Simulation summary

DFT-PBE predicts that a CaNi$_{2}$As$_{2}$(1 0 0) slab (space group #139) (slab thickness = 4.1 Å) has an average nearest-neighbor distance of 2.394 Å, a z$_{max}$ − z$_{min}$ of the slab's atomic positions of 3.085 Å and a shortest nearest-neighbor distance of 2.291 Å.